At the r²SCAN level, SrH2PbO2BrCl (Cm) (+1% uniaxial strain along [100]) shows a low-frequency dielectric constant of 12.4.
According to PET-OMat-S (machine-learned potential), orthorhombic Rh3Co3Nb2 (Fmmm, no. 69) has a volume per atom of 13.6 Å³/atom.
At the SevenNet-0 (machine-learned potential) level, tetragonal SnAuCu (P42/mmc, no. 131) (remark: doubtful: it relaxed to a cell whose proportions differ from the given one's by over 8%) shows a maximum phonon frequency at Γ (simulation cell) of 190.0 cm-1.
According to rVV10, cubic SnAu7 (Fm-3m, no. 225) has a ΔE_f of -0.01 eV/atom.
According to AM05, orthorhombic Zn6Pd3TiZr2 (Imm2, no. 44) (remark: doubtful: it includes the strain energy of another functional's geometry) has a TiPdZn2–ZrPdZn2 mixing energy (F-43m endmembers as reference) of -0.419 meV per atom.
According to r²SCAN, Y6InBiCO (F-43m) has a theoretical density of 6.461 g/cm³, an average nearest-neighbor distance of 2.612 angstrom, a lattice parameter a of 9.691 angstrom, a mean separation ⟨d⟩ between oxygen and its 6 closest neighbors of 2.441 angstrom and a mean separation ⟨d⟩ between carbon and its 6 closest neighbors of 2.404 angstrom.
At the HSE level, tetragonal AgRh2Y3 (P4/mmm, no. 123) (under biaxial strain of +0.75% in the (001) plane) shows a lowest optical-branch frequency at the BZ center (negative for an imaginary mode) of 55.99 cm-1.
According to SevenNet-l3i5 (machine-learned potential), rhombohedral RuBaF6 (R-3m, no. 166) has a B_0 of 52 GPa.
According to HSE06+D3, monoclinic AgBS2 (C2/c, no. 15) (under biaxial strain of -3% in the (001) plane) has a longest Ag–neighbour distance in the first coordination sphere of 2.386 angstrom and an ε_⊥ (normal to the (001) plane) of 2.722 %.
At the GGA-PBEsol level, zirconium tin carbide MAX phase shows a computed band gap of 0.00 eV.
At the r²SCAN level, hexagonal Pt3SnGe2 (P6/mmm, no. 191) (at the lattice parameters of SnCo3Ge2) shows a lowest optical-branch frequency at the BZ center (negative for an imaginary mode) of -95.56 cm-1.
According to MACE-MPA-0+D3(BJ) (machine-learned potential), hexagonal ordered Ba0.5Ca0.5Se (P63/mmc, no. 194) (remark: without LO-TO splitting) has a highest optical phonon frequency at Γ of 226 cm-1.
According to r²SCAN, rhombohedral Al5Ga3As4Sb4 (R3m, no. 160) has a ΔE_f of -0.36 eV/atom.
At the r²SCAN level, cubic Cu4PdCa (F-43m, no. 216) (at the lattice parameters of CaPdAg4) (remark: without LO-TO splitting) shows a highest optical phonon frequency at Γ of 140 cm-1.
At the HSE level, trigonal ordered InP0.75As0.25 (P3m1, no. 156) (+2.4% strain applied along the [0001] axis) (remark: without LO-TO splitting) shows a highest optical phonon frequency at Γ of 327 cm-1.
At the HSEsol level, MnSeF (P3m1) shows a computed band gap of 0.00 eV.
At the SCAN level, trigonal Cd2RaSb2 (P-3m1, no. 164) shows a density of states within about 0.2 eV of the Fermi energy of 0.045 states/eV per atom.
According to HSE, cubic ThCdF6 (Fm-3m, no. 225) has a computed band gap of 7.47 eV.
According to HLE17, MgPbSe2 (P-3m1) has an electron effective mass m* of 0.33 m_0.
At the rev-vdW-DF2 level, orthorhombic silicon monotelluride (Cmc21, no. 36) (under biaxial strain of -1% in the (010) plane) shows a volume per atom of 28.1 Å³/atom.
At the MS0 level, tetragonal Al5Rh4Ru (P4/mmm, no. 123) shows a ΔE_f of -1.17 eV/atom.
According to r²SCAN+SOC, YRu (Pm-3m) has a ΔE_f of -0.31 eV/atom.
At the WC level, orthorhombic AuPd2W3Hf6 (Cmmm, no. 65) (remark: doubtful: it includes the strain energy of another functional's geometry) shows a Hf2WPd–Hf2WAu mixing energy (P4/mmm endmembers as reference) of 4.190 meV per atom.
According to r²SCAN, rock-salt ZrC (Fm-3m) (+3% biaxial strain in the (110) plane) has a lowest optical-branch frequency at the BZ center (negative for an imaginary mode) of 326.5 cm-1.
At the SevenNet-0+D3(BJ) (machine-learned potential) level, rhombohedral Ga4InP3As2 (R3m, no. 160) shows a volume per atom of 22.1 Å³/atom.
At the GGA-PBEsol level, orthorhombic Ca2BeO3 (Imm2, no. 44) (remark: doubtful: two programs disagree under PBEsol) shows a lowest optical-branch frequency at the BZ center (negative for an imaginary mode) of 68.82 cm-1.
At the GGA-PBEsol level, orthorhombic TaZrCo4Si4 (Cmmm, no. 65) (under biaxial strain of +1.6% in the (001) plane) shows a lowest optical-branch frequency at the BZ center (negative for an imaginary mode) of 99.99 cm-1.
According to HSE, monoclinic Zn2Ag2TeO6 (C2/m, no. 12) has a computed band gap of 1.98 eV.
According to GGA-PBEsol, tetragonal lithium thiogallate (I-42d, no. 122) has an electron effective mass m* of 0.33 m_0.
According to LDA, orthorhombic Sn2CdMgSr (F222, no. 22) has a volume per atom of 26.5 Å³/atom.
At the HSE level, orthorhombic SnTiO4 (Cmmm, no. 65) shows a computed band gap of 3.47 eV.
At the optB88-vdW level, tetragonal InMo3 (P4/mmm, no. 123) shows a single-crystal elastic constant C13 of 133.3 GPa, a single-crystal elastic constant C33 of 192.6 GPa, a single-crystal elastic constant C44 of 93.11 GPa, a VRH Poisson's ratio of 0.320, a longitudinal sound speed in the polycrystalline material of 5.117 km/s and a transverse wave speed c_T in a polycrystalline solid of 2.633 km/s.